Simulation summary

cubic PdSi2 [Fm-3m], at the lattice parameters of NiSi2 by HSE12+SOC -> calculated energy gap 0.0 eV
orthorhombic AuLuPtRh [Pmmm], at the lattice parameters of ScRhPtAu by HSE06 -> calculated energy gap 0.0 eV
tetragonal K2Na2SSe [P4mm] by HSE06 -> calculated energy gap 2.4 eV
FeCo3Ni2Zn2N2 [Fmmm] by HSE06 -> calculated energy gap 0.0 eV
rhombohedral PbSSeSn [R3m], at 1.5 GPa by r2SCANh -> calculated energy gap 0.3 eV
Li6Br2ICl3 [P1] by GW (G0W0 from PBEsol) -> calculated energy gap 6.9 eV
rhombohedral CuHfLi3Zn [R3m] by PBEsol -> calculated energy gap 0.0 eV
TaNb3Mo4 [Pmmm] by optB88-vdW -> calculated energy gap 0.0 eV